First-principles data

* Ba₂CuZn [No. 38], (010) facet, 14.0 Å film: r2SCAN meta-GGA surface energy γ 0.50 J/m²
* Cs₃AgO [No. 194]: DFT (PBEsol) isotropic shear modulus μ (Hill approximation) 3.98 GPa, E_VRH 10.24 GPa, single-crystal elastic constant C11 15.15 GPa, single-crystal elastic constant C12 4.40 GPa, single-crystal elastic constant C13 1.73 GPa, single-crystal elastic constant C33 26.45 GPa
* Cs₂AgRhF₆ [No. 225], (110) facet, 9.3 Å film: r2SCAN+SOC (remark: doubtful: it includes the strain energy of another functional's geometry) surface energy γ 0.44 J/m²
* K₂NbCl₂Br₄ [No. 12], (001) facet, 5.9 Å film: TM D(E) averaged from about 0.2 eV below to about 0.2 eV above EF 1.180 states/eV per atom
* KAuC₂ [No. 123], (110) facet, 9.0 Å film: optB88-vdW (remark: doubtful: it includes the strain energy of another functional's geometry) surface energy γ 0.27 J/m²
* NbRu2NiAl2 [Amm2]: HSE06 hybrid DFT calculated band gap 0.00 eV
* FePt₂Ni₆ [No. 12], (001) facet, 14.4 Å film: HSE06 hybrid DFT (remark: doubtful: the cells may be in different spin or electronic states, so their differences needn't come from the stated change) D(E) averaged from about 0.2 eV below to about 0.2 eV above EF 0.215 states/eV per atom, DOS spin polarization near EF 11.77 %, largest on-site spin moment 3.418 μ_B
* Ta₂MoRh₉ [No. 123], neutral antisite molybdenum on the tantalum sublattice, 48-atom cell: r2SCAN meta-GGA mean outward displacement of first-shell atoms from the defect site -0.024 angstrom, maximum change in position of a host atom 0.026 angstrom
* ScGa2AlN4 [Cmmm], Fe substituting for Ga, 1 in 8: r2SCAN meta-GGA substitutional energy 0.64 eV
* In2Sn5 [Immm], (010) surface, 11.2 Å film: r2SCAN meta-GGA surface energy γ 0.33 J/m²
* Zr₂CrN₃ [No. 71], (010) facet, 9.0 Å film: DFT-LDA (remark: doubtful: it includes the strain energy of another functional's geometry) surface energy γ 1.59 J/m²
* BaPdGa [No. 198]: vdW-DF3-opt2 (remark: doubtful: it includes the strain energy of another functional's geometry) heat of formation -0.67 eV/atom
* Mg₂PtGaO₆ [No. 146], cadmium substituting for gallium, 1 in 4: rev-vdW-DF2 D(E) averaged from about 0.4 eV below to about 0.4 eV above EF 0.463 states/eV per atom
* CuTa₂O₆ [No. 2]: LDA+U (remark: not the ground state; doubtful) electron effective mass 2.20 mₑ
* ScGa₂Al₃N₆ [No. 156], oxygen substituting for nitrogen (site 4 of 6), 1 in 18: r2SCAN meta-GGA M_tot per cell 0.920 μ_B, largest on-site spin moment 0.103 μ_B
* TaW3MoN5 [P3m1], O substituting for N (site 1 of 5), 1 in 20: GAM (remark: doubtful: it includes the strain energy of another functional's geometry) substitutional energy -0.36 eV
* stibnite Sb2S3 [Pnma], V substituting for Sb (3-fold site), 12.5% V: PBEsol+DMFT maximum long-time d-shell magnetic moment in the paramagnetic phase 2.109 μ_B, largest equal-time local magnetic moment of any d shell 2.405 μ_B
* KScSe₂ [No. 164], (101̄0) facet, 13.6 Å film: HSE06 hybrid DFT calculated direct gap Eg,dir 2.642 eV
* Sc₂Pd₂Sn [No. 127], (100) facet, 7.5 Å film: DFT (PBEsol) D(E) averaged from about 0.2 eV below to about 0.2 eV above EF 0.616 states/eV per atom
* LiFePO4 [Cmcm], neutral O vacancy (3-fold site), 28-atom cell: PBEsol+DMFT maximum long-time d-shell magnetic moment in the paramagnetic phase 3.884 μ_B, largest equal-time local magnetic moment of any d shell 3.900 μ_B
* Rh₂NiZn₃ [No. 164], (101̄0) facet, 10.8 Å film: DFT (PBEsol) D(E) averaged from about 0.2 eV below to about 0.2 eV above EF 0.731 states/eV per atom
* Ti₁₀Si₇ [No. 162], gallium substituting for silicon (12-fold site), 1 in 14: r2SCAN meta-GGA a-axis length 7.568 angstrom, unit-cell edge length c 5.226 angstrom, average distance from the impurity site to the 12 nearest atoms 2.816 angstrom, volume change per atom 0.581 %
* PdAgO₂ [No. 12], neutral antisite silver on the palladium sublattice (6-fold site), 24-atom cell, from the pure elements: DFT (PBEsol) formation energy 2.06 eV
* Ge3Se4 [C2/m]: DFT-LDA calculated band gap 0.00 eV
* Hg3ZnSe2Te2 [R3m], (11-20) surface, 8.8 Å film: AM05 electron affinity χ 4.09 eV
* PtAu4Cu5 [P4/mmm], (110) surface, 7.9 Å film: DFT (PBEsol) calculated band gap 0.00 eV
* K3Au3As2 [R-3m]: r2SCAN meta-GGA isotropic shear modulus μ (Hill approximation) 9.88 GPa, E_VRH 26.28 GPa, single-crystal elastic constant C11 38.97 GPa, single-crystal elastic constant C12 12.56 GPa, single-crystal elastic constant C13 20.00 GPa, single-crystal elastic constant C33 54.59 GPa
* Nb2VSe4 [C2/m]: r2SCAN meta-GGA (remark: not the ground state) total magnetic moment per atom 0.32 μB/atom
* Sc₂Co₃Pt [No. 166]: DFT (PBEsol) a-axis length 4.798 angstrom, unit-cell edge length c 12.68 angstrom
* Ir₂Si [No. 225]: r2SCAN meta-GGA calculated band gap 0.00 eV
* BaGa2SiSe6 [P1], neutral Si-on-Se antisite (site 4 of 6), 30-atom cell: LC-ωPBE calculated width of the largest electronic gap close to EF 6.499 eV, calculated energy of the lowest unoccupied state relative to the highest occupied state 6.499 eV; vs experiment: undoped BaGa2SiSe6 (trigonal, R3): band gap 2.88 eV
* PtInF₆ [No. 12], zinc substituting for indium, 1 in 4: rVV10 D(E) averaged from about 0.4 eV below to about 0.4 eV above EF 0.373 states/eV per atom